First-principles data

- Fe4Pd5 (100) surface (space group #139), slab thickness = 8.0 Å: optB88-vdW (remark: doubtful: it includes the strain energy of another functional's geometry) surface energy 1.96 J/m²
- Y3CBi (100) surface (space group #127), slab thickness = 10.3 Å: DFT (PBEsol) surface energy 1.15 J/m²
- Ru5Ni (10-10) surface (space group #155), slab thickness = 8.0 Å: DFT (PBEsol) surface energy 3.58 J/m²
- MoZn3 (0001) surface (space group #194), slab thickness = 15.5 Å: r2SCAN+D3(BJ)-ATM surface energy 2.07 J/m²
- ScAl2Si2 (0001) surface (space group #164), slab thickness = 6.2 Å: DFT-LDA surface energy 1.14 J/m²
- α-CV2 (001) surface, slab thickness = 12.5 Å: DFT (PBEsol) surface energy 3.52 J/m²
- Pd2Ni (110) surface (space group #71), slab thickness = 10.8 Å: r2SCAN+rVV10 (remark: doubtful: it includes the strain energy of another functional's geometry) surface energy 1.81 J/m²
- Nb6WRh (space group I4/mmm), (100) surface, 6.8 Å film: HSE12 (remark: doubtful: it includes the strain energy of another functional's geometry) surface energy 2.76 J/m²
- TiPt2Cu (110) surface (space group #123), slab thickness = 6.8 Å: TM (remark: doubtful: it includes the strain energy of another functional's geometry) surface energy 1.89 J/m²
- CaPt2AlSi (space group P4/nmm), (100) surface, 16.5 Å film: optB88-vdW (remark: doubtful: it includes the strain energy of another functional's geometry) surface energy 1.26 J/m²
- MgZn2SSe2 (100) surface (space group #119), slab thickness = 7.9 Å: DFT (PBEsol) surface energy 0.44 J/m²
- PtAg (10-11) surface (space group #166), slab thickness = 4.8 Å: DFT (PBEsol) surface energy 1.63 J/m²
- Ru5Ni2 (11-20) surface (space group #166), slab thickness = 5.3 Å: HSE06 hybrid DFT (remark: doubtful: it includes the strain energy of another functional's geometry) surface energy 2.76 J/m²
- Fe2CoPt3 (110) surface (space group #10), slab thickness = 9.2 Å: SevenNet-0 (machine-learned potential) surface energy 1.39 J/m²
- InAl2AsSb2 (010) surface (space group #44), slab thickness = 6.5 Å: HSE06 hybrid DFT surface energy 0.64 J/m²
- HfVGe (100) surface (space group #129), slab thickness = 3.7 Å: rev-vdW-DF2 (remark: doubtful: it includes the strain energy of another functional's geometry) surface energy 2.48 J/m²
- Mg2PtSn (0001) surface (space group #194), slab thickness = 12.6 Å: DFT-LDA (remark: doubtful: it includes the strain energy of another functional's geometry) surface energy 1.01 J/m²
- RbGaP (010) surface (space group #12), slab thickness = 5.9 Å: HSE06 hybrid DFT surface energy 0.36 J/m²
- CaIr2GaSi (100) surface (space group #129), slab thickness = 4.1 Å: PET-MAD-S 1.6 (machine-learned potential) surface energy 1.49 J/m²
- YCu4Al2 (101) surface (space group #139), slab thickness = 4.0 Å: HISS (remark: doubtful: it includes the strain energy of another functional's geometry) surface energy 1.54 J/m²
- BaY4In5 (110) surface (space group #123), slab thickness = 8.0 Å: r2SCAN+SOC surface energy 0.81 J/m²
- ZrNi2Cu (space group I4/mmm), (100) surface, 3.8 Å film: HSE03+SOC (remark: doubtful: it includes the strain energy of another functional's geometry) surface energy 2.01 J/m²
- CaLaCuGa (space group F-43m), (110) surface, 10.2 Å film: DFT (PBEsol) surface energy 0.83 J/m²
- Zr2Pt2Ga (space group C2/c), (100) surface, 4.4 Å film: DFT (PBEsol) surface energy 1.95 J/m²
- Ta5Mn4Fe (110) surface (space group #123), slab thickness = 4.3 Å: HSE06 hybrid DFT (remark: doubtful: it includes the strain energy of another functional's geometry) surface energy 2.54 J/m²
- La3Pt4Ge2 (001) surface (space group #12), slab thickness = 16.5 Å: BLYP (remark: doubtful: it includes the strain energy of another functional's geometry) surface energy 0.66 J/m²
- Fe2Pd3Ni (100) surface (space group #12), slab thickness = 3.9 Å: EAM (force field) surface energy 1.90 J/m²
- Fe3Si4 (010) surface (space group #12), slab thickness = 7.2 Å: DFT (PBEsol) surface energy 2.17 J/m²
- LaCoGe3 (space group I4mm), (100) surface, 4.3 Å film: MACE-MPA-0 (machine-learned potential) surface energy 0.96 J/m²
- Sc2Te3 (010) surface (space group #71), slab thickness = 8.7 Å: PET-OMAD-S+D3(BJ) (machine-learned potential) surface energy 0.69 J/m²
- ZrSnO4 (100) surface (space group #119), slab thickness = 5.9 Å: rigid-ion Morse (force field) surface energy 1.88 J/m²
- AlZrTaO6 (100) surface (space group #102), slab thickness = 7.0 Å: DFT-LDA (remark: doubtful: it includes the strain energy of another functional's geometry) surface energy 1.66 J/m²